DFT results

compound	symmetry	case	method	result
orthorhombic GePb3C3Sn	Pmm2	under uniaxial strain of -2.25% in the [100] direction	r²SCAN	largest Sn–ligand distance in the first coordination shell 2.234 Å; ⟨ε_⊥⟩ 0.639 %
orthorhombic PbSnO3	Amm2	under uniaxial strain of -2% in the [001] direction	GGA-PBE	largest Sn–ligand distance in the first coordination shell 2.116 Å; ⟨ε_⊥⟩ 0.483 %
SnGeSeTe	Pmn21	-3% biaxial strain in the (010) plane	rev-vdW-DF2	largest Sn–ligand distance in the first coordination shell 2.862 Å; ε_⊥ (normal to the (010) plane) 1.593 %
monoclinic GeSn2N4	Pm	6 GPa	GGA-PBEsol	largest Sn–ligand distance in the first coordination shell 2.125 Å; volumetric change -5.554 %
monoclinic AgCu5Sn2	Pm	(100) biaxial strain, ε = +2%	GGA-PBEsol	largest Sn–ligand distance in the first coordination shell 3.057 Å; ε_⊥ (normal to the (100) plane) -2.428 %
monoclinic Sr2RuSnO6	C2/m	under uniaxial strain of +0.5% in the [100] direction	GGA-PBEsol	largest Sn–ligand distance in the first coordination shell 2.064 Å; ⟨ε_⊥⟩ -0.161 %
monoclinic HfZr2SnS8	C2/m	(001) biaxial strain, ε = -3%	GGA-PBE	largest Sn–ligand distance in the first coordination shell 2.602 Å; ε_⊥ (normal to the (001) plane) 1.218 %
Sn2Si4CGe5	P1	-	r²SCAN	largest Sn–ligand distance in the first coordination shell 2.570 Å
orthorhombic ordered Sn0.125Si0.375Ge0.5	Pmm2	(001) biaxial strain, ε = +1%	GGA-PBE	largest Sn–ligand distance in the first coordination shell 2.654 Å; ε_⊥ (normal to the (001) plane) -0.751 %
orthorhombic ordered Sn0.5Ge0.5O2	Cmmm	-	GGA-PBE	largest Sn–ligand distance in the first coordination shell 2.107 Å
orthorhombic ordered SnS1.5Se0.5	Ima2	(001) biaxial strain, ε = -1%	GGA-PBE	largest Sn–ligand distance in the first coordination shell 2.709 Å; ε_⊥ (normal to the (001) plane) 0.526 %
orthorhombic Sn2ZnO3	Cmm2	3 GPa	r2SCAN+D3(BJ)	largest Sn–ligand distance in the first coordination shell 2.198 Å; volumetric change -8.168 %
beta-SnS	Cmcm	-0.5% biaxial strain in the (100) plane	GGA-PBEsol	largest Sn–ligand distance in the first coordination shell 2.863 Å
monoclinic In3AuSn	Cm	(001) biaxial strain, ε = -2.4%	GGA-PBEsol	largest Sn–ligand distance in the first coordination shell 3.413 Å
orthorhombic ordered Sn0.4Ge0.2Si0.4	Imm2	-	r²SCAN	largest Sn–ligand distance in the first coordination shell 2.760 Å
monoclinic Ag3Cu9Sn4	Pm	under uniaxial strain of +3% in the [001] direction	GGA-PBE	largest Sn–ligand distance in the first coordination shell 3.156 Å; ⟨ε_⊥⟩ -0.992 %
orthorhombic Ag3Ga3Sn2	Pmm2	2 GPa	GGA-PBE	largest Sn–ligand distance in the first coordination shell 3.476 Å; volumetric change -3.385 %
orthorhombic Si3Ge2Sn	Imm2	-	GGA-PBE	largest Sn–ligand distance in the first coordination shell 2.615 Å
SiSn	Imm2	+2.4% biaxial strain in the (001) plane	GGA-PBEsol	largest Sn–ligand distance in the first coordination shell 2.775 Å; ε_⊥ (normal to the (001) plane) -2.195 %
Au3CuSn4	P2/m	-2.4% biaxial strain in the (010) plane	r²SCAN	largest Sn–ligand distance in the first coordination shell 2.943 Å; ε_⊥ (normal to the (010) plane) 2.900 %
orthorhombic ordered SnS0.5Se0.5	Pmn2_1	(010) biaxial strain, ε = +2%	rev-vdW-DF2	largest Sn–ligand distance in the first coordination shell 2.814 Å; ε_⊥ (normal to the (010) plane) -1.078 %
monoclinic Pt3Zn3Sn2	Pm	under uniaxial strain of +0.8% in the [010] direction	GGA-PBE	largest Sn–ligand distance in the first coordination shell 3.062 Å; ⟨ε_⊥⟩ -0.370 %
orthorhombic Sn2GePb5	Pmm2	-	GGA-PBEsol	largest Sn–ligand distance in the first coordination shell 2.921 Å
orthorhombic SnSi2CGe2	Imm2	(100) biaxial strain, ε = +1.2%	GGA-PBE	largest Sn–ligand distance in the first coordination shell 2.309 Å; ε_⊥ (normal to the (100) plane) -0.499 %
orthorhombic ordered Sn0.25Si0.75C	Amm2	under uniaxial strain of -1.6% in the [100] direction	GGA-PBEsol	largest Sn–ligand distance in the first coordination shell 2.105 Å; ⟨ε_⊥⟩ 0.288 %
monoclinic ordered Sn1.5Ge1.5N4	Pm	(100) biaxial strain, ε = +0.75%	GGA-PBE	largest Sn–ligand distance in the first coordination shell 2.099 Å; ε_⊥ (normal to the (100) plane) -0.703 %
orthorhombic Sn2AsBr	Amm2	1.5 GPa	rVV10	largest Sn–ligand distance in the first coordination shell 3.126 Å; volumetric change -4.463 %
orthorhombic Sn2GeC	I2_12_12_1	(001) biaxial strain, ε = +1.2%	GGA-PBEsol	largest Sn–ligand distance in the first coordination shell 2.773 Å; ε_⊥ (normal to the (001) plane) -1.497 %
α-SnSe	Pnma	(100) biaxial strain, ε = -1.2%	rev-vdW-DF2	largest Sn–ligand distance in the first coordination shell 2.828 Å; ε_⊥ (normal to the (100) plane) 0.519 %
SnBi	Cmce	-0.75% uniaxial strain along [010]	GGA-PBE	largest Sn–ligand distance in the first coordination shell 3.699 Å; ⟨ε_⊥⟩ 0.269 %
orthorhombic Ag2InSn	Cmmm	-	r²SCAN	largest Sn–ligand distance in the first coordination shell 3.155 Å
monoclinic Ag3Cu3Sn2	Pm	under uniaxial strain of +1% in the [001] direction	r²SCAN	largest Sn–ligand distance in the first coordination shell 3.136 Å; ⟨ε_⊥⟩ -0.388 %